Computed values

Calculations on As on Ga's site near the interface of HfO2 on GaAs(110) (7.1 Å into the GaAs from interface 2, the lower (110) face of GaAs against HfO2, at a site bonded to 4 As) with HSE06 hybrid DFT (remark: one site in one model; this method missed its lab check) yield a defect transition level above the valence band of GaAs for charge +1 → 0, without lattice relaxation after the transition of 0.91 eV, a reorganisation energy released in charge state 0 after vertical charge transition from +1 of 0.16 eV, a defect transition level above the valence band of GaAs for charge 0 → +1, without lattice relaxation after the transition of 0.59 eV, a reorganisation energy released in charge state +1 after vertical charge transition from 0 of 0.16 eV and a configuration coordinate displacement ΔQ for the +1/0 transition of 2.0 amu^½ Å.

Calculations on C at the Σ5 symmetric tilt grain boundary on the (210) plane with [001] tilt axis in fcc Ag (one solute atom per 0.75 nm²) with DFT (PBEsol) (remark: only its sign in r2SCAN was checked against measurements) yield a Rice-Wang change in work of separation per solute atom, solute at its most stable site on either fracture surface (negative if embrittling) of 0.00 eV.

With rev-vdW-DF2, we obtain for the NH2NH adsorbate on Mo(321) precovered with acetylacetonate (acac) at an areal density of 1.8 nm⁻² (1.67 nm² cell, acac: acetylacetonate) (remark: this method missed its lab check on clean surfaces; the layer has a lower arrangement that the search missed; the clean surface's cell may differ in width) an adsorption energy difference from the bare surface (positive if weaker) of 0.16 eV.

Calculations on C on N's site next to a vacancy of B in BN (space group F-43m) (charge -1, nearly C3v symmetry, atom: the defect's C, with 3 B as neighbours) with r2SCAN meta-GGA yield an Einstein frequency along the stiffest axis (all other atoms fixed) of 995 cm⁻¹, a second-highest vibrational wavenumber from the single-atom partial Hessian (all other atoms frozen) of 968 cm⁻¹ and an Einstein-oscillator wavenumber ν̃_E for one atom vibrating along its axis of smallest force constant in an otherwise rigid lattice of 583 cm⁻¹.